Simulation summary

Task: estimate the BEEF-vdW result for a neutral Zn vacancy (site 1 of 2) in Hf5CuZn4 in P4/mmm (40-atom cell, from the pure elements) (remark: doubtful: it includes the strain energy of another functional's geometry).
Answer: defect formation energy 1.7 eV

Q: What does AM05 give for a neutral vacancy on the tungsten sublattice (v(W)) (next to 4 Ta, 1 V and 9 W) in tetragonal TaVW4 in P4/mmm (24-atom supercell, referenced to the pure elements) (remark: doubtful: it includes the strain energy of another functional's geometry)?
A: The defect formation energy is 4.3 eV.

Q: What does PET-MAD-S 1.6+D3(BJ) (machine-learned potential) give for a neutral Pb vacancy (site 2 of 2) in Pb3Zr2TiO9 in Amm2 (30-atom cell, from the pure elements)?
A: The defect formation energy is 4.9 eV.

Task: estimate the SevenNet-l3i5 (machine-learned potential) result for a neutral vacancy on the nickel sublattice (V(Ni)) in trigonal Co2Pt3Ni in P-3 (36-atom supercell, referenced to the pure elements).
Answer: defect formation energy 0.6 eV

Task: estimate the r2SCAN meta-GGA result for neutral silver on the platinum site (Ag(Pt)) (site 3 of 5) in tetragonal Pt12AgZn3 in P4/mmm (32-atom supercell, referenced to the pure elements).
Answer: defect formation energy 0.5 eV

Task: estimate the DFT (PBEsol) result for a neutral vacancy on the gallium sublattice (V(Ga)) in cubic ordered In0.125Ga0.75Al0.125N in F-43m (32-atom supercell, referenced to the pure elements).
Answer: defect formation energy 7.3 eV

Q: What does r²SCAN+D3(BJ) give for neutral gold on the iodine site (Au(I)) in rhombohedral Sr4AuN2I in R-3m (32-atom supercell, referenced to the pure elements) (remark: doubtful: it includes the strain energy of another functional's geometry)?
A: The defect formation energy is 2.9 eV.

Task: estimate the HSE06 hybrid DFT result for a neutral vacancy on the magnesium sublattice (V(Mg)) in triclinic Mg2HfGa5 in P-1 (32-atom supercell, referenced to the pure elements) (remark: doubtful: it includes the strain energy of another functional's geometry).
Answer: defect formation energy -0.2 eV

Q: What does r2SCAN meta-GGA give for a neutral Se vacancy (site 1 of 2) in Y4ZnSe3 in I4/mmm (32-atom cell, from the pure elements)?
A: The defect formation energy is 4.7 eV.

Task: estimate the r2SCAN meta-GGA result for a neutral vacancy on the nickel sublattice (V(Ni)) (site 2 of 4) in tetragonal HfNi9Si2 in P4/mmm (48-atom supercell, referenced to the pure elements).
Answer: defect formation energy 1.6 eV

Q: What does HSE06 hybrid DFT give for a neutral vacancy on the boron sublattice (V(B)) in tetragonal SrRu2BGe2 in P4/mmm (24-atom supercell, referenced to the pure elements) (remark: doubtful: it includes the strain energy of another functional's geometry)?
A: The defect formation energy is -0.8 eV.

Task: estimate the HSE06 hybrid DFT result for a neutral vacancy on the silicon sublattice (V(Si)) in triclinic Sc2Co2Si in P-1 (30-atom supercell, referenced to the pure elements) (remark: doubtful: it includes the strain energy of another functional's geometry).
Answer: defect formation energy 3.8 eV